Simulation summary

We ran harmonic transition-state theory on rev-vdW-DF2 on the CO* → C* + O* reaction on the mixed nickel/silicon-terminated NiSi(111) carrying 8.6 CO nm⁻² (1.16 nm² cell) (remark: this method missed its lab check on clean surfaces' barriers; the layer rearranges into a higher form than its reference, and a lower one may exist; the barrier may be far too high, as the path may not begin at the reactant's lowest pose; the surface itself rearranges) and found that its base-10 logarithm of the forward reaction rate constant in s⁻¹ at 200 °C is -2.2, its base-10 logarithm of the forward reaction rate constant in s⁻¹ at 300 °C is 0.4 and its base-10 logarithm of the forward reaction rate constant in s⁻¹ at 400 °C is 2.2.
We ran r²SCAN with semicore states on an In atom (bonded to 6 O at 2.06 to 2.37 Å) in amorphous 10:1:1 indium-gallium-zinc oxide (defect-free, quenched sample 5) (remark: such values missed their lab check, which had only other elements; a learned potential made the glass) and found that its ¹¹⁵In C_Q is 379 MHz.